DFT results

amorphous InGaZnO4 quenched at 3 K/ps, O atom (of a hydroxyl; neighbours Zn at 1.99 Å (which has 4 O), In at 2.32 Å (6 O); H at 0.962 Å; 0.96 Å from the defect) at interstitial H (charge -1; as a hydroxyl; nearest metals Zn at 2.5 Å, Ga at 2.7 Å, Ga at 2.8 Å, Zn at 2.8 Å and In at 2.9 Å)
functional: r2SCAN meta-GGA
remark: such values missed their lab check; a learned potential made the glass; metals trap two of the electrons, and in HSE06 such forms are almost never as stable as charge +1
¹⁷O quadrupolar coupling constant C_Q: -7.00 MHz
quadrupolar asymmetry: 0.29